First-principles data

compound	symmetry	system	method	remark	result
Ta$_{5}$NbC$_{2}$N$_{4}$	Amm2	-	optB86b-vdW	-	density of states within about 0.4 eV of the Fermi level 0.250 states/eV per atom
CrCo$_{2}$	C2/m	lattice parameters set to CrRh$_{2}$ values	HSE06	-	density of states within about 0.4 eV of the Fermi level 0.382 states/eV per atom; spin polarisation near the Fermi level -13.92 %; largest spin moment on one atom 3.838 μB
LaNi$_{2}$Ga$_{5}$	Immm	-	PBEsol	-	density of states within about 0.4 eV of the Fermi level 0.351 states/eV per atom; shear modulus (Hill average) 55.15 GPa; Young's modulus (Hill average) 140.2 GPa; highest zone-centre vibration of the computed cell 322.9 cm⁻¹; Poisson's ratio (Hill average) 0.271; longitudinal speed of sound in a polycrystal 4.802 km/s
PtAgC$_{4}$N$_{4}$	Cmcm	lattice parameters set to NiAgC$_{4}$N$_{4}$ values	r2SCAN+D3(BJ)	-	density of states within about 0.4 eV of the Fermi level 0.272 states/eV per atom
Ta$_{2}$Zr	C2/m	-	SG4	-	density of states within about 0.4 eV of the Fermi level 1.324 states/eV per atom
fluorite-type PtAl$_{2}$	-	-	PBEsol	doubtful	density of states within about 0.4 eV of the Fermi level 0.347 states/eV per atom
Ti$_{5}$TaAl$_{2}$C$_{4}$	P3m1	-	LDA	-	density of states within about 0.4 eV of the Fermi level 0.340 states/eV per atom
FeCoNi$_{2}$	P4/mmm	-	PBEsol	-	density of states within about 0.4 eV of the Fermi level 0.840 states/eV per atom; spin polarisation near the Fermi level -44.64 %; largest spin moment on one atom 2.733 μB
ZrWSn$_{2}$Se$_{8}$	C2/m	-	r2SCAN	-	density of states within about 0.4 eV of the Fermi level 0.420 states/eV per atom; highest zone-centre vibration of the computed cell 223.8 cm⁻¹
Pt4Ni	I4/m	-	r2SCAN	-	density of states within about 0.4 eV of the Fermi level 1.177 states/eV per atom; spin polarisation near the Fermi level -35.34 %; largest spin moment on one atom 1.026 μB
CuNi$_{2}$Si	P4/mmm	-	optB86b-vdW	-	density of states within about 0.4 eV of the Fermi level 0.513 states/eV per atom
Mg2Sc2Zn	I4/mmm	-	HSE06	-	density of states within about 0.4 eV of the Fermi level 0.556 states/eV per atom; highest zone-centre vibration of the computed cell 247.0 cm⁻¹
HfMoZrCN2	Cmcm	at 4 GPa	r2SCAN	-	density of states within about 0.4 eV of the Fermi level 0.525 states/eV per atom
Ta$_{3}$NbSb$_{4}$O$_{4}$	P1	-	r2SCAN	-	density of states within about 0.4 eV of the Fermi level 0.381 states/eV per atom
Sc2RuIr	P4/mmm	-	LDA (VWN)	-	density of states within about 0.4 eV of the Fermi level 0.549 states/eV per atom
Ta3TiC2	P-3m1	-	GAM	-	density of states within about 0.4 eV of the Fermi level 0.583 states/eV per atom; energy of mixing from Ti2C and Ta2C in the P-3m1 structure 9.519 meV/atom
Ta4NbVN6	P-6	-	r2SCAN+SOC	-	density of states within about 0.4 eV of the Fermi level 0.174 states/eV per atom
ZrNbVN$_{3}$	P6$_{3}$22	-	MS-B86bl	-	density of states within about 0.4 eV of the Fermi level 0.396 states/eV per atom; spin polarisation near the Fermi level -22.82 %; largest spin moment on one atom 1.221 μB
TaVB$_{4}$	P6/mmm	superlattice, 2/2 stacking	vdW-DF-cx	-	density of states within about 0.4 eV of the Fermi level 0.378 states/eV per atom
Sc$_{8}$Li$_{3}$Mg	Cm	-	LDA	-	density of states within about 0.4 eV of the Fermi level 1.405 states/eV per atom
ScMnCo$_{4}$	F$\bar{4}$3m	-	r2SCAN	-	density of states within about 0.4 eV of the Fermi level 0.801 states/eV per atom; spin polarisation near the Fermi level -63.94 %; highest zone-centre vibration of the computed cell 364.4 cm⁻¹; largest spin moment on one atom 3.866 μB
Sc$_{2}$NiAl$_{8}$	P4/mmm	-	HSEsol	-	density of states within about 0.4 eV of the Fermi level 0.248 states/eV per atom
Ni5AuSn6	R-3	-2.25% biaxial strain in the (0001) plane	LDA	-	density of states within about 0.4 eV of the Fermi level 0.483 states/eV per atom
Ti$_{2}$CoAl$_{2}$	I4mm	-	r2SCAN	-	density of states within about 0.4 eV of the Fermi level 0.751 states/eV per atom
Ba6SrCa2Zn3	Cmm2	-	HSE06	-	density of states within about 0.4 eV of the Fermi level 1.001 states/eV per atom
Al	R$\bar{3}$m	-	PBEsol	-	density of states within about 0.4 eV of the Fermi level 0.250 states/eV per atom
Y$_{2}$La$_{4}$Pd$_{3}$Pt$_{3}$	I4/mmm	-	TM	-	density of states within about 0.4 eV of the Fermi level 0.784 states/eV per atom
Ba$_{2}$CaMgN$_{8}$	C2	-	HSE06	-	density of states within about 0.4 eV of the Fermi level 0.355 states/eV per atom; shear modulus (Hill average) 10.07 GPa; Young's modulus (Hill average) 27.69 GPa; highest zone-centre vibration of the computed cell 1684 cm⁻¹; Poisson's ratio (Hill average) 0.375; longitudinal speed of sound in a polycrystal 3.645 km/s
C$_{5}$Bi$_{4}$	R3c	-	rVV10	-	density of states within about 0.4 eV of the Fermi level 0.346 states/eV per atom; shear modulus (Hill average) 11.74 GPa; Young's modulus (Hill average) 32.32 GPa; elastic constant C11 70.97 GPa; elastic constant C12 51.37 GPa; elastic constant C13 37.68 GPa
MnRu$_{2}$Al	R$\bar{3}$m	-	r2SCAN	-	density of states within about 0.4 eV of the Fermi level 0.505 states/eV per atom; largest spin moment on one atom 3.028 μB
TiV$_{2}$Co$_{6}$Sn$_{3}$	Immm	pressure: 16 GPa	mBEEF	-	density of states within about 0.4 eV of the Fermi level 0.350 states/eV per atom; spin polarisation near the Fermi level 96.66 %; largest spin moment on one atom 1.150 μB
Ti3Ni3InGa2	Amm2	-	SG4	-	density of states within about 0.4 eV of the Fermi level 0.653 states/eV per atom; energy of mixing from TiNiGa and TiNiIn in the P-62m structure 4.537 meV/atom